Compound & Symmetry & Functional & Estimated lowest Eu²⁺ 4f→5d absorption energy [eV] \\
\hline
SrHf(BO$_3$)$_2$ & No. 148 & r2SCAN+U ΔSCF, scaled to measurement & 3.14 \\